Within HSE06 ΔSCF on r2SCAN+rVV10 geometries, an O atom (bonded to C and Al, and to Hf of the surface) of intact adsorbed AlMe2(OiPr) on am-HfO₂ with a surface OH concentration of 6.7 per nm² (coverage 0.84 per nm²) (remark: its lab check passed, but had no case like this; one small patch, and a learned potential made the glass) is found to have an O 1s BE (vs. E_vac of the adsorbate-free surface, one-point calibration to experiment) of 535.87 eV and an E_B(O 1s) − E_B(substrate O 1s) of 1.52 eV.

Within r2SCAN ΔSCF on r2SCAN+rVV10 geometries, an O atom (in C2H5O3Zn; bonded to 2 O) of the adsorbed product of the step O-ZnEt* + O3 → O-Zn(CH2CH2-OOOH)* (earlier: ZnEt2 binds at O-H and loses Et as C2H6) on hydroxylated wurtzite ZnO(0001) (5.6 bridging OH/nm²) (coverage 0.92 per nm²) (remark: its lab check passed, but had no case like this; the slab has an unscreened polarization field; the slab's own field lowers the top's lines by roughly 0.2 eV against the substrate's; the product may have lower forms; less sure, as electrons probably drifted into a level that the hole pulls down) is found to have an O 1s BE (vs. E_vac of the adsorbate-free surface, one-point calibration to experiment) of 538.02 eV and an E_B(O 1s) − E_B(substrate O 1s) of 4.75 eV.